Simulation summary

crystal & system & method & remark & result \\
\hline
the reaction N2H4* → 2 NH2* on Ru(0001) precovered with 1.3 chd per nm² & 1.59 nm² cell, chd: 1,3-cyclohexadiene & RPBE//rev-vdW-DF2 & the search may have missed a lower arrangement of the layer & ETS − EIS, with the adsorbed reactant as initial state 0.37 eV; reverse activation barrier from the separately adsorbed products 2.03 eV \\
CHC(CF3)(O)O(ads) → CF3C(O)O(ads) + CH(ads) on Ir(100) & - & RPBE//rev-vdW-DF2 & - & ETS − EIS, with the adsorbed reactant as initial state 0.46 eV \\
Rh(acac)(CO)2* → Rh(CH3C(O)CHC(CH2)O)(CO)2* + H* on Rh(211) with 5.6 preadsorbed Al atoms per nm² & 1.78 nm² cell, acac: acetylacetonate & optB88-vdW//rev-vdW-DF2 & the same calculation in rev-vdW-DF2 missed its lab check on clean surfaces' barriers; it may split as it lands & ETS − EIS, with the adsorbed reactant as initial state 1.25 eV \\